Computed values

Within r2SCAN+rVV10, Ho2Se3 in Fddd is found to have an avg. on-site spring constant k of Ho of 129 N/m and an avg. on-site spring constant k of Se of 103 N/m.

the Ca-Au compound CaAu₅ in F4̄3m was studied in r²SCAN, where its avg. on-site spring constant k of Ca equals 49 N/m and its avg. on-site spring constant k of Au equals 104 N/m.